Computed values

Task: estimate the GW (G0W0 from HSE06) result for monoclinic F₄Rb₃SbSe₂ (C2).
Answer: theoretical band gap E_g 4.28 eV

Task: estimate the GW (G0W0 from HSE06) result for Cs2Sn2O3 (R-3m) (start: HSE06).
Answer: theoretical band gap E_g 2.54 eV

Q: What does HSEsol give for monoclinic cesium antimonide CsSb₂ (C2/m)?
A: The theoretical band gap E_g is 0.69 eV.

Task: estimate the r²SCAN result for triclinic HKO₆P₂ (P1).
Answer: theoretical band gap E_g 6.41 eV

Q: What does HSE06 give for rhombohedral AuHP (R-3m)?
A: The theoretical band gap E_g is 2.41 eV.

Q: What does HSE06 give for half-Heusler InLiSn (F-43m)?
A: The theoretical band gap E_g is 0.16 eV.

Q: What does HSE06 give for tetragonal lithium thallium oxide LiTlO₂ (I4₁/amd)?
A: The theoretical band gap E_g is 1.21 eV.

Task: estimate the DD-r²SCANH result for rhombohedral magnesium fluosilicate (MgSiF₆) (R-3).
Answer: theoretical band gap E_g 15.12 eV

Task: estimate the GW (G0W0 from r²SCAN) result for triclinic tin hexathiohypodiphosphate (Sn₂P₂S₆) (P-1) (start: r²SCAN).
Answer: theoretical band gap E_g 3.13 eV

Task: estimate the HSE06 result for tetragonal sodium gold phosphide NaAu₂P (I4₁/amd).
Answer: theoretical band gap E_g 1.24 eV

Task: estimate the PBE result for cotunnite-type barium dibromide.
Answer: theoretical band gap E_g 4.42 eV

Q: What does r²SCAN give for monoclinic B₂O₅Si (C2)?
A: The theoretical band gap E_g is 6.64 eV.

Q: What does HSE06 give for hexagonal tantalum monochloride (TaCl) (P6₃/m)?
A: The theoretical band gap E_g is 0.00 eV.

Q: What does HSE06 give for trigonal lithium nickel sulfide Li₂NiS₂ (P-3m1)?
A: The theoretical band gap E_g is 2.97 eV.

Q: What does HSE06 give for orthorhombic B₂CsO₆Ta (Pmn2₁)?
A: The theoretical band gap E_g is 5.00 eV.

Task: estimate the DD-r²SCANH with spin-orbit coupling result for tetragonal radium barium bromide RaBa₂Br₆ (I4/mmm).
Answer: theoretical band gap E_g 7.09 eV

Q: What does r²SCAN+U give for rhombohedral nickel iron titanium oxide Ni₁₂Fe₁₁TiO₃₂ (R3m)?
A: The theoretical band gap E_g is 0.00 eV.

Task: estimate the r²SCAN result for cubic LiNbIrGa intermetallic (F-43m).
Answer: theoretical band gap E_g 0.62 eV

Q: What does GW (G0W0 from r²SCAN) give for monoclinic MgRb₂S₄Si (C2) (start: r²SCAN)?
A: The theoretical band gap E_g is 5.39 eV.

Task: estimate the r²SCAN+U result for trigonal potassium iron chromium oxide K₂Fe₂Cr₃O₉ (P-3m1).
Answer: theoretical band gap E_g 0.00 eV

Q: What does r²SCAN+rVV10 give for Na7Sb6S13 (R-3)?
A: The theoretical band gap E_g is 0.00 eV.

Task: estimate the r²SCAN+U result for orthorhombic MnO₅Se₂ (Fdd2).
Answer: theoretical band gap E_g 2.57 eV

Task: estimate the HSE06 result for KNaSb2O6 (I-42m).
Answer: theoretical band gap E_g 1.85 eV

Q: What does r²SCAN+rVV10 give for trigonal vanadium technetium iodide VTcI₆ (P31m)?
A: The theoretical band gap E_g is 0.69 eV.